Q: What does DFT (PBEsol) give for a (111)-oriented surface of In2RuLi (Fm-3m)?
A: The surface energy is 1.0 J/m2.

Q: What does r2SCAN+U give for Y2MoO5 (Pnma)?
A: The density is 6.46 g/cm³ and the energy above competing phases is 33 meV/atom.

Q: What does Boltzmann equation in r2SCAN+rVV10 give for MnAs2Se4 (C2/m) (remark: without scattering by spins)?
A: The ratio of the best direction's lattice thermal conductivity to the worst's at 300 K by the Boltzmann equation in r2SCAN is 4.89, the lattice thermal conductivity in its worst direction at 300 K by the Boltzmann equation in r2SCAN is 0.58 W/(m K) and the mean lattice thermal conductivity in r2SCAN with dispersion forces at 300 K is 1.59 W/(m K).

Task: estimate the r2SCAN meta-GGA result for CuHgAuSiS4 (I-4).
Answer: density 6.25 g/cm³, energy above competing phases 87 meV/atom and cohesive energy 3.40 eV/atom